Computed values

tetragonal CdSiP2 in I-42d, carriers: holes, per-atom: 0.1 by DFT-r2SCAN -> r2SCAN T_c for p-type doping of 0.1 holes per atom 1.5 K, superconducting critical temperature T_c at a hole doping of 0.1 per atom (anisotropic theory, r2SCAN) 1.9 K, EPC constant λ at a p-type doping level of 0.1 holes/atom (r2SCAN) 0.46, r2SCAN ω_ln for hole doping of 0.1 per atom 18.4 meV
rhombohedral Pb2PoTe in R-3m, carriers: holes, per-atom: 0.1 by DFT-r2SCAN -> r2SCAN T_c for p-type doping of 0.1 holes per atom 3.2 K, superconducting critical temperature T_c at a hole doping of 0.1 per atom (anisotropic theory, r2SCAN) 3.7 K, EPC constant λ at a p-type doping level of 0.1 holes/atom (r2SCAN) 0.80, r2SCAN ω_ln for hole doping of 0.1 per atom 5.9 meV
cubic ordered Mg0.25Cd0.75Se in P-43m, carriers: holes, per-atom: 0.1 by DFT-r2SCAN -> r2SCAN T_c for p-type doping of 0.1 holes per atom 0.0 K, superconducting critical temperature T_c at a hole doping of 0.1 per atom (anisotropic theory, r2SCAN) 0.0 K, EPC constant λ at a p-type doping level of 0.1 holes/atom (r2SCAN) 0.27, r2SCAN ω_ln for hole doping of 0.1 per atom 6.7 meV
Mg5SeS4 in I4/m, carriers: holes, per-atom: 0.1 by DFT-r2SCAN -> r2SCAN T_c for p-type doping of 0.1 holes per atom 0.9 K, superconducting critical temperature T_c at a hole doping of 0.1 per atom (anisotropic theory, r2SCAN) 1.0 K, EPC constant λ at a p-type doping level of 0.1 holes/atom (r2SCAN) 0.43, r2SCAN ω_ln for hole doping of 0.1 per atom 16.1 meV
tetragonal AgHg2BSe4 in I-42m, carriers: holes, per-atom: 0.1 by DFT-r2SCAN -> r2SCAN T_c for p-type doping of 0.1 holes per atom 0.3 K, superconducting critical temperature T_c at a hole doping of 0.1 per atom (anisotropic theory, r2SCAN) 0.4 K, EPC constant λ at a p-type doping level of 0.1 holes/atom (r2SCAN) 0.40, r2SCAN ω_ln for hole doping of 0.1 per atom 8.7 meV
tetragonal AgHg2AlTe4 in I-4, carriers: holes, per-atom: 0.1 by DFT-r2SCAN -> r2SCAN T_c for p-type doping of 0.1 holes per atom 0.6 K, superconducting critical temperature T_c at a hole doping of 0.1 per atom (anisotropic theory, r2SCAN) 0.6 K, EPC constant λ at a p-type doping level of 0.1 holes/atom (r2SCAN) 0.49, r2SCAN ω_ln for hole doping of 0.1 per atom 5.4 meV